Simulation summary

According to r2SCAN, TiCoRuGa in F-43m has a shear modulus of 120 GPa and a modulus of elasticity in tension of 304 GPa. According to r2SCAN+DMFT at 600 K with a fixed double counting, paramagnetic, MnFeAl12 in Amm2 has a DMFT-calculated electronic gap of the paramagnet of 0.0 eV, a DMFT mass enhancement of 1.13, a γ per formula unit (DMFT) of 10.1 mJ/(mol K²), a highest DMFT-calculated instantaneous local moment along the quantization axis of 1.83 μ_B and a maximum persistent local magnetic moment along one axis in the paramagnetic state (DMFT) of 0.18 μ_B. At the r2SCAN+rVV10 level, Zn2SiTe4 in I-4 shows a magnetic moment of 0.0 μ_B/atom. At the r2SCAN level, Ti3GaO in Cmcm shows a magnetic moment of 0.0 μ_B/atom. At the HSE06 level, Ba2NF in R-3m shows a calculated bandgap energy of 1.9 eV. At the r2SCAN level, MnCoRhGa in F-43m shows a shear modulus of 83 GPa and a modulus of elasticity in tension of 214 GPa. At the PBEsol level, the (11-20) surface of V3Cr2Ga in P-3m1 (no spin) shows a vacuum work function of 4.8 eV. According to r2SCAN+rVV10, BiGaS3 in P21/m has a density of 4.86 g/cc, an E_compound − E_competing phases of 59 meV/atom and a cohesive energy of 3.52 eV per atom. At the r2SCAN level, NaLiS in P4/nmm shows an E_form of -1.4 eV per atom. At the r2SCAN level, CeCu4Al2 in I4/mmm shows a bulk modulus of 105 GPa. At the HSE06 level, LiAg2Cl3 in Cmc21 shows a calculated bandgap energy of 3.7 eV. At the r2SCAN level, Cu2MnSiTe4 in I-42m shows a V/N of 27 Å³ per atom. At the r2SCAN level, Ti3S in I-4 shows a density of 4.84 g/cc, an E_compound − E_competing phases of 24 meV/atom and a density of states at the Fermi energy of 0.83 per eV per atom. At the r2SCAN level, TiTaN in P4/nmm shows a density of 10.62 g/cc, an E_compound − E_competing phases of 58 meV/atom, a cohesive energy of 7.06 eV per atom and a density of states at the Fermi energy of 0.40 per eV per atom. When TaIr3 (Pm-3m) is measured, the density is 20.6 g/cm³ (approximate). According to r2SCAN, L12 TaIr3 in Pm-3m has a density of 21.26 g/cc, an E_compound − E_competing phases of -160 meV/atom, a cohesive energy of 8.05 eV per atom and a density of states at the Fermi energy of 0.28 per eV per atom. According to r2SCAN+rVV10, ZrCoGe in Pnma has a density of 7.97 g/cc, an E_compound − E_competing phases of -53 meV/atom, a cohesive energy of 5.70 eV per atom and a density of states at the Fermi energy of 0.64 per eV per atom. According to r2SCAN, Na4MgSi2Se6 in C2 has a magnetic moment of 0.0 μ_B/atom. At the PBEsol+DMFT at 600 K with a fixed double counting level, Ta6Mo5Fe in Immm shows a smaller of the magnetic-ion shares of the valence and conduction band edge states in DMFT, taken as 0 when no gap exists or a wide band sets it of 0.00 %. According to r2SCAN, Fe2IrSi in F-43m has a density of 11.31 g/cc, an E_compound − E_competing phases of 29 meV/atom, a cohesive energy of 5.65 eV per atom and a density of states at the Fermi energy of 0.41 per eV per atom. At the r2SCAN level, In2Ge2O7(211) in Fd-3m shows an ionization potential (IP) of 6.1 eV. At the the relaxation of a second structure type (r2SCAN+rVV10) level, LiBeAs in P4/nmm shows a DFT bandgap difference (half-Heusler minus original structure) of -0.10 eV and a [V(half-Heusler) − V(initial)]/V(initial) of -0.6 %. In the lab, Co2MnGe (Fm-3m) shows an ordered moment of 3.61 μB (for Mn, spin moment, neutron scattering) and a saturation magnetisation of 1.307 T (bulk). According to r2SCAN, Co2MnGe in Fm-3m has a maximum local moment m_max of 3.17 μ_B, a magnetization of 1.27 T, a magnitude of the spin polarisation of the Fermi-level density of states of 80 % and an energy gain of the FM state over the most stable alternative spin configuration of 150 meV per magnetic atom. According to r2SCAN, Hf4Al3 in P6/mmm has an E_form of -0.4 eV per atom. According to r2SCAN, the (041) surface of GdPdZn2 in Cmcm has a specific surface energy of 1.2 J/m^2. According to r2SCAN, Sr3ZnAs2O9(01-12) in P-3m1 has an ionization potential (IP) of 5.6 eV. According to PBEsol, Ti3NbAl2(01-12) in P-3m1 has a specific surface energy of 2.3 J/m^2. As measured, MgSiO3 (enstatite, Pbca) has a band gap of 8.8 eV (300 K, normal-incidence specular reflectance). According to G0W0 from r2SCAN, bridgmanite (MgSiO3) in Pnma has a smallest direct quasiparticle gap from G0W0 on top of r2SCAN of 9.62 eV and an Eg,dir − Eg (G0W0 on r2SCAN) of 0.09 eV. At the r2SCAN level, MnIr4 in I4/m shows a magnetic moment of 0.0 μ_B/atom. At the r2SCAN level, HfTa2B6(10-12) in P6/mmm shows a specific surface energy of 2.5 J/m^2. According to the RPA on the spins' coupling, BiMo2O7(O3) in P21/m (remark: too small to rank the orders) has a RPA stabilization energy of the lowest antiferro- or ferrimagnetic order over FM of 0.1 meV per magnetic atom. Experiment gives La2Hf2O7 (Fd-3m) a band gap of 5.6 eV (film, photoconductivity). At the HSE06 level, La2Hf2O7 in Cmc21 shows a calculated bandgap energy of 5.7 eV. At the r2SCAN level, Ba4AlSbO8 in Cmmm shows a density of 6.38 g/cc, an E_compound − E_competing phases of -3 meV/atom and a cohesive energy of 5.42 eV per atom.